DFT results

Calculations on rhombohedral W₂Ba₆ON₆ (space group #148) with DFT-r2SCAN yield a calculated bandgap energy of 1.1 eV.
Calculations on monoclinic Li₄Ni₃MnP₄O₁₆ (space group #6) with DFT-HSE06 yield a calculated bandgap energy of 4.3 eV.
Calculations on γ-NH₄Br with DFT-HSE06 yield a calculated bandgap energy of 5.6 eV.
Calculations on cubic Co₄ZnMgS₈ (space group #216) with DFT-HSE06 yield a calculated bandgap energy of 1.8 eV.
With DFT-HSE06, we obtain for monoclinic Co₂NaK₂F₇ (space group #5) a calculated bandgap energy of 5.1 eV.
Calculations on monoclinic ZnNa₃B₅O₁₀ (space group #14) with DFT-HSE06 yield a calculated bandgap energy of 6.3 eV.
With DFT-HSE06, we obtain for tetragonal AlLiBr₄ (space group #112) a calculated bandgap energy of 5.6 eV.
Calculations on Fr2RbGdF6 (space group Fm-3m) with DFT-r2SCAN yield a calculated bandgap energy of 5.8 eV.